DFT results

| crystal | symmetry | theory | second-order elastic constant C44 [GPa] | ν (Hill average) | longitudinal sound velocity vl (polycrystalline) [km/s] | polycrystalline shear wave velocity [km/s] | θD from elastic constants [K] |
|---|---|---|---|---|---|---|---|
| HfNbN2 | P4/mmm, tetragonal | PET-MAD-S 1.6 (machine-learned potential) | 33.75 | 0.341 | 5.665 | 2.785 | 415.9 |